r2SCAN run on Zn11CuNb (C2/m) finished: V_zz at the Nb nucleus = -3.90 ×10²¹ V/m², EFG asymmetry parameter η at the Nb site = 0.55, Nb quadrupolar coupling constant C_Q (absolute value) = 30.1 MHz, frequency of the uppermost Nb NQR line = 4.90 MHz, V_zz at the Cu nucleus = -1.40 ×10²¹ V/m², EFG asymmetry parameter η at the Cu site = 0.70
r2SCAN run on CoZrHf3 (Cmmm) finished: V_zz at the Zr nucleus = -5.10 ×10²¹ V/m², EFG asymmetry parameter η at the Zr site = 0.07, Zr quadrupolar coupling constant C_Q (absolute value) = 21.7 MHz, frequency of the uppermost Zr NQR line = 6.51 MHz, V_zz at the Co nucleus = -4.17 ×10²¹ V/m², EFG asymmetry parameter η at the Co site = 0.23
r2SCAN run on AuCu2Y3 (P4/mmm) finished: V_zz at the Cu nucleus = 0.50 ×10²¹ V/m², EFG asymmetry parameter η at the Cu site = 0.00, Cu quadrupolar coupling constant C_Q (absolute value) = 2.68 MHz, frequency of the uppermost Cu NQR line = 1.34 MHz
r2SCAN run on Zn3Pd2La (P6/mmm) finished: V_zz at the La nucleus = 16.7 ×10²¹ V/m², EFG asymmetry parameter η at the La site = 0.00, La quadrupolar coupling constant C_Q (absolute value) = 83.0 MHz, frequency of the uppermost La NQR line = 17.8 MHz, V_zz at the Zn nucleus = 5.59 ×10²¹ V/m², EFG asymmetry parameter η at the Zn site = 0.78